gaseous ScH(OMe)2, name: hydridodimethoxoscandium by binary-encounter-Bethe (BEB) theory on Hartree-Fock orbitals with an ωB97M-V threshold (remark: not checked against measurements; Hartree-Fock's electronic state may differ from DFT's) → electron-impact ionization rate coefficient (Maxwellian electrons, kT = 2 eV) 3.3e-16 m³/s, electron-impact ionization rate coefficient (Maxwellian electrons, kT = 3 eV) 2.6e-15 m³/s, electron-impact ionization rate coefficient (Maxwellian electrons, kT = 5 eV) 1.6e-14 m³/s, electron-impact ionization rate coefficient (Maxwellian electrons, kT = 10 eV) 8.4e-14 m³/s
gaseous SnMe3(CH2tBu), name: trimethyl(neopentyl)tin by binary-encounter-Bethe (BEB) theory on Hartree-Fock orbitals with an ωB97M-V threshold (remark: not checked against measurements) → electron-impact ionization rate coefficient (Maxwellian electrons, kT = 2 eV) 5.6e-16 m³/s, electron-impact ionization rate coefficient (Maxwellian electrons, kT = 3 eV) 4.7e-15 m³/s, electron-impact ionization rate coefficient (Maxwellian electrons, kT = 5 eV) 3.2e-14 m³/s, electron-impact ionization rate coefficient (Maxwellian electrons, kT = 10 eV) 1.8e-13 m³/s
gaseous GaHF, name: fluorohydridogallium by binary-encounter-Bethe (BEB) theory on Hartree-Fock orbitals with an ωB97M-V threshold (remark: not checked against measurements) → electron-impact ionization rate coefficient (Maxwellian electrons, kT = 2 eV) 1.4e-16 m³/s, electron-impact ionization rate coefficient (Maxwellian electrons, kT = 3 eV) 9.6e-16 m³/s, electron-impact ionization rate coefficient (Maxwellian electrons, kT = 5 eV) 5.6e-15 m³/s, electron-impact ionization rate coefficient (Maxwellian electrons, kT = 10 eV) 2.8e-14 m³/s
gaseous MoO2HCl, name: chlorohydridodioxomolybdenum by binary-encounter-Bethe (BEB) theory on Hartree-Fock orbitals with an ωB97M-V threshold (remark: not checked against measurements; Hartree-Fock's electronic state may differ from DFT's) → electron-impact ionization rate coefficient (Maxwellian electrons, kT = 2 eV) 8.8e-17 m³/s, electron-impact ionization rate coefficient (Maxwellian electrons, kT = 3 eV) 1e-15 m³/s, electron-impact ionization rate coefficient (Maxwellian electrons, kT = 5 eV) 8.8e-15 m³/s, electron-impact ionization rate coefficient (Maxwellian electrons, kT = 10 eV) 5.5e-14 m³/s
gaseous ZrCl3(StBu), name: (tert-butanethiolato)trichlorozirconium by binary-encounter-Bethe (BEB) theory on Hartree-Fock orbitals with an ωB97M-V threshold (remark: not checked against measurements; Hartree-Fock's electronic state may differ from DFT's) → electron-impact ionization rate coefficient (Maxwellian electrons, kT = 2 eV) 4.7e-16 m³/s, electron-impact ionization rate coefficient (Maxwellian electrons, kT = 3 eV) 4.3e-15 m³/s, electron-impact ionization rate coefficient (Maxwellian electrons, kT = 5 eV) 3.1e-14 m³/s, electron-impact ionization rate coefficient (Maxwellian electrons, kT = 10 eV) 1.7e-13 m³/s
gaseous SnF4(C2H4), name: (ethylene)tetrafluorotin by binary-encounter-Bethe (BEB) theory on Hartree-Fock orbitals with an ωB97M-V threshold (remark: not checked against measurements) → electron-impact ionization rate coefficient (Maxwellian electrons, kT = 2 eV) 4.7e-17 m³/s, electron-impact ionization rate coefficient (Maxwellian electrons, kT = 3 eV) 6e-16 m³/s, electron-impact ionization rate coefficient (Maxwellian electrons, kT = 5 eV) 6.2e-15 m³/s, electron-impact ionization rate coefficient (Maxwellian electrons, kT = 10 eV) 4.7e-14 m³/s
gaseous W(NH3), name: amminetungsten by binary-encounter-Bethe (BEB) theory on Hartree-Fock orbitals with an ωB97M-V threshold (remark: not checked against measurements; Hartree-Fock's electronic state may differ from DFT's) → electron-impact ionization rate coefficient (Maxwellian electrons, kT = 2 eV) 2.7e-15 m³/s, electron-impact ionization rate coefficient (Maxwellian electrons, kT = 3 eV) 1.1e-14 m³/s, electron-impact ionization rate coefficient (Maxwellian electrons, kT = 5 eV) 3.9e-14 m³/s, electron-impact ionization rate coefficient (Maxwellian electrons, kT = 10 eV) 1.2e-13 m³/s
gaseous WCl5(NCO), name: pentachloro(isocyanato)tungsten by binary-encounter-Bethe (BEB) theory on Hartree-Fock orbitals with an ωB97M-V threshold (remark: not checked against measurements; Hartree-Fock's electronic state may differ from DFT's) → electron-impact ionization rate coefficient (Maxwellian electrons, kT = 2 eV) 3e-16 m³/s, electron-impact ionization rate coefficient (Maxwellian electrons, kT = 3 eV) 3.1e-15 m³/s, electron-impact ionization rate coefficient (Maxwellian electrons, kT = 5 eV) 2.4e-14 m³/s, electron-impact ionization rate coefficient (Maxwellian electrons, kT = 10 eV) 1.4e-13 m³/s
gaseous In(OMe)2, name: dimethoxoindium by binary-encounter-Bethe (BEB) theory on Hartree-Fock orbitals with an ωB97M-V threshold (remark: not checked against measurements) → electron-impact ionization rate coefficient (Maxwellian electrons, kT = 2 eV) 3.2e-16 m³/s, electron-impact ionization rate coefficient (Maxwellian electrons, kT = 3 eV) 2.4e-15 m³/s, electron-impact ionization rate coefficient (Maxwellian electrons, kT = 5 eV) 1.5e-14 m³/s, electron-impact ionization rate coefficient (Maxwellian electrons, kT = 10 eV) 7.9e-14 m³/s
gaseous La(OH)2, name: dihydroxolanthanum by binary-encounter-Bethe (BEB) theory on Hartree-Fock orbitals with an ωB97M-V threshold (remark: not checked against measurements; Hartree-Fock's electronic state may differ from DFT's) → electron-impact ionization rate coefficient (Maxwellian electrons, kT = 2 eV) 4.6e-15 m³/s, electron-impact ionization rate coefficient (Maxwellian electrons, kT = 3 eV) 1.4e-14 m³/s, electron-impact ionization rate coefficient (Maxwellian electrons, kT = 5 eV) 3.9e-14 m³/s, electron-impact ionization rate coefficient (Maxwellian electrons, kT = 10 eV) 1.1e-13 m³/s
gaseous RhCp(SMe2), name: (cyclopentadienyl)(dimethyl sulfide)rhodium by binary-encounter-Bethe (BEB) theory on Hartree-Fock orbitals with an ωB97M-V threshold (remark: not checked against measurements; Hartree-Fock's electronic state may differ from DFT's; a ground state's spin is unsure) → electron-impact ionization rate coefficient (Maxwellian electrons, kT = 2 eV) 2e-15 m³/s, electron-impact ionization rate coefficient (Maxwellian electrons, kT = 3 eV) 1e-14 m³/s, electron-impact ionization rate coefficient (Maxwellian electrons, kT = 5 eV) 4.7e-14 m³/s, electron-impact ionization rate coefficient (Maxwellian electrons, kT = 10 eV) 2e-13 m³/s
gaseous InMe2(hfac), name: (hexafluoroacetylacetonato)dimethylindium by binary-encounter-Bethe (BEB) theory on Hartree-Fock orbitals with an ωB97M-V threshold (remark: not checked against measurements) → electron-impact ionization rate coefficient (Maxwellian electrons, kT = 2 eV) 2.8e-16 m³/s, electron-impact ionization rate coefficient (Maxwellian electrons, kT = 3 eV) 2.5e-15 m³/s, electron-impact ionization rate coefficient (Maxwellian electrons, kT = 5 eV) 1.9e-14 m³/s, electron-impact ionization rate coefficient (Maxwellian electrons, kT = 10 eV) 1.2e-13 m³/s